DFT results

Q: What does r2SCAN+D3(BJ) give for a two-dimensional (2D) nanosheet of ε-InSe (3 layers)?
A: The hole mass (harmonic mean over directions) is 2.999 m_e.

Q: What does r²SCAN give for CGeSi3 (Cm)?
A: The density of states within about 0.4 eV of the Fermi level is 0.087 states/eV per atom.

Q: What does PBEsol give for N-site Ge in N2Sc4Se3 (C2/m) (1 in 6)?
A: The substitution energy is 4.51 eV.

Task: estimate the PBEsol result for neutral Cr on the Al site (14-fold site) in Al8Cr4Lu (I4/mmm) (26-atom cell) (remark: doubtful: the cells may be in different spin or electronic states, so their differences needn't come from the stated change).
Answer: spin polarisation near the Fermi level 1.37 % and net spin moment of the cell 0.209 μB